Simulation summary

| crystal | case | method | adsorbate-induced vacuum level shift relative to the adsorbate-free surface [eV] |
|---|---|---|---|
| hydroxylated m-HfO2(001) slab with 7.6 bridge-bonded OH per nm² of surface | intact adsorbed SiCl4, θ = 0.95 nm⁻² | r2SCAN on r2SCAN+rVV10 geometries | 0.43 |